Simulation summary

Q: What does PBEsol give for the (1 0 0) face of Ga6PAs5 (C2) (6.0 Å film)?
A: The ionization energy is 5.10 eV.

Task: estimate the HSE06 result for the (1 1 0) face of Y5ScAl4 (P4/mmm) (5.0 Å film).
Answer: calculated energy band gap 0.00 eV

Task: estimate the MS-PBEl result for a Sc substitutional on Hf in Hf2Ga2Al (P4/mbm) (1 in 16) (remark: doubtful: it includes the strain energy of another functional's geometry).
Answer: substitutional energy -0.43 eV

Q: What does optPBE-vdW give for Li2SrSnSe4 (I-42m)?
A: The calculated widest DOS gap near the Fermi level E_F is 1.718 eV and the calculated gap between the highest occupied and lowest unoccupied levels is 1.718 eV.

Q: What does PBEsol give for the (1 0 1) face of Sc2HfRu3 (P4/mmm) (9.1 Å film)?
A: The calculated energy band gap is 0.00 eV.

Task: estimate the N12 result for a Hf substitutional on vanadium in Mg3V2O8 (Cmce) (1 in 4).
Answer: substitutional energy -0.10 eV

Task: estimate the r²SCAN result for a S substitutional on Te in Ti5Te4 (I4/m) (1 in 12).
Answer: N(E) within ~0.4 eV of E_F 0.825 states/eV per atom

Task: estimate the r2SCAN+D3(BJ) result for BaTiV2O8 (P-3m1).
Answer: ΔH_f -2.97 eV per atom

Task: estimate the HSE06 result for Rb2KTa2NbO9 (P3m1).
Answer: ΔH_f -2.62 eV per atom

Task: estimate the HSE06 result for Cu3IrIn8 (Pm-3m).
Answer: ΔH_f -0.11 eV per atom

Task: estimate the r²SCAN result for a neutral missing N atom in alpha-Y2NCl3 (24-atom cell).
Answer: total magnetic moment per cell 1 μB and highest spin magnetic moment among all atomic sites 0.103 μB

Q: What does PET-OMat-S (machine-learned potential) give for a Pt substitutional on Nb in Nb2AlC MAX phase (P6_3/mmc) (1 in 16)?
A: The substitutional energy is 1.70 eV.